| crystal | space group | case | method | remark | result |
|---|---|---|---|---|---|
| Ba-alloyed SrTiO3 perovskite with 3 Ba on the Sr sublattice per 4 formula units | - | lowest arrangement found, (001) film clamped to the lattice of LaNiO3, space group P4mm, pseudocubic axes a ≤ b | PBEsol on r2SCAN+rVV10 geometries | not checked against measurements; for one orientation of the dopants | mean Born dynamical charge of barium in the a direction 2.76 e; average Ba Born charge Z* parallel to b 2.76 e; site-averaged BEC of Ba along c 2.95 e; mean Born dynamical charge of strontium in the a direction 2.55 e; average Sr Born charge Z* parallel to b 2.55 e; site-averaged BEC of Sr along c 2.75 e |
| NH2/NH-terminated amorphous Si3N4 (4.3 NH2/nm², 4.3 NH/nm²) | - | reaction [C2H3O2]* + MoF6 → F* + [C2H3O2]MoF5 at a full inhibitor layer of acetic acid (bound by AcOH + NH2* → C2H3O2* + NH3; 4.3 per nm²), supercell area of 1.16 nm² | rev-vdW-DF2//r2SCAN+rVV10 | not checked against measurements; from a constrained structure, not a true saddle; its edge-sharing tetrahedra may be unusually reactive; one patch of a glass that a learned potential made; the slab has a lower form | TS energy relative to separated reactants 0.77 eV; activation barrier from the adsorbed state 1.22 eV |
| diamond-cubic germanium | Fd-3m | Ru at a substitutional site (Ru_Ge) | r2SCAN with HSE06 band edges | an unsure finite-size correction; this method missed its lab check on levels | zero-phonon line (ZPL) for hole capture at q = -1 0.58 eV |
| the gas-phase reaction IrF6 → IrF5 + F | - | - | a collision-limit estimate on ωB97M(2)//PBE0-D3(BJ) | not checked against measurements | log10 of the upper limit to the high-pressure-limit rate constant (s⁻¹) at 200 °C -13.7; log10 of the upper limit to the high-pressure-limit rate constant (s⁻¹) at 300 °C -8.1; log10 of the upper limit to the high-pressure-limit rate constant (s⁻¹) at 400 °C -4.1 |
| pristine Mo(110) | - | surface Mo atom (bonded to 10 Mo, and to 3 C of the adsorbate; level with the adsorbate-free surface's top heavy atom) beside intact adsorbed aniline, coverage = 0.89/nm2 | r2SCAN ΔSCF on r2SCAN+rVV10 geometries | its lab check passed, but had no case like this | Mo 3d5/2 binding energy (referenced to the Fermi level, calibrated to one measured line) 227.74 eV; Mo 3d5/2 binding energy shift relative to the substrate peak -0.15 eV; initial-state contribution to the Mo 3d5/2 core-level shift relative to the substrate peak -0.07 eV; final-state (screening) contribution to the Mo 3d5/2 binding energy shift from the substrate line -0.08 eV |
| an O vacancy near the interface of amorphous ZrO2 on amorphous Al2O3 | - | 1.8 Å into the amorphous ZrO2 from interface 1, at a site bonded to 4 Zr, Fermi level at the VBM of amorphous ZrO2, against O2 molecules | hybrid DFT (HSE06) | one site in one model; not checked against measurements | defect formation energy in charge state +1 1.07 eV; defect formation energy in charge state 0 5.62 eV |
| the gas-phase reaction La(guan)3 → La(guan)2 + guan | - | guan: N,N'-diisopropyl-2-dimethylamidoguanidinato | a collision-limit estimate on ωB97M-V//PBE0-D3(BJ) | not checked against measurements; the functionals disagree widely | log10 of the upper limit to the high-pressure-limit rate constant (s⁻¹) at 200 °C -32.1; log10 of the upper limit to the high-pressure-limit rate constant (s⁻¹) at 300 °C -22.5; log10 of the upper limit to the high-pressure-limit rate constant (s⁻¹) at 400 °C -15.8 |
| 4H-SiC | P63mc | Mn on Si's site, 4H polytype, charge -1, spin 2, on the quasi-cubic site of Si, about Cs symmetry, nucleus: Si with 4 C at 1.83 to 1.90 Å, 3.09 Å from the atom with the most spin, mean of 2 alike, the higher in isotropic coupling's size of 2 such | DD-PBE0 on HSE06 geometries | - | local spin population from Voronoi analysis 0.024 electrons |
| α-Al2O3(0001) slab with a fluorinated surface holding 15.3 F per nm² | - | ligand transfer F* + AlCl(CH3)2 → Cl* + AlF(CH3)2, which hands Cl to a top Al atom (originally bonded to 3 O and 3 F; already with 1 Cl in place of as many F), cell area 1.37 nm² | HSE06-D3(BJ)//r2SCAN+rVV10 | not checked against measurements | adsorption energy of the unreacted molecule (negative = exothermic) -0.51 eV; ΔE_rxn (separated reactants → separated products, lowest-energy surface configuration found) 0.97 eV |
| gaseous SiBr2I2 | - | - | PBE0-D3(BJ) | - | distance between bonded Si and Br atoms 2.20 Å; distance between bonded Si and I atoms 2.42 Å |
| Al/Rh-terminated RhAl(110) with one outermost Al atom replaced by C | - | C moves off-site on relaxation | rev-vdW-DF2 | this method missed its lab check on pure metals | C-on-Al formation energy E_form (chemical potentials: gas-phase CH4 − 2 H2 for C, elemental solid for Al) 5.33 eV; segregation energy E_seg with respect to the same type of site at a depth of 4.3 Å (negative if this site is favoured) -0.95 eV |
| tungsten | Im-3m | As substituting for W at the (112) coherent twin boundary | PBEsol on r2SCAN geometries | not checked against measurements | E_seg at the site nearest the fault plane, negative for binding -0.146 eV; segregation energy at the lowest-energy site near the fault (negative = bound) -0.516 eV |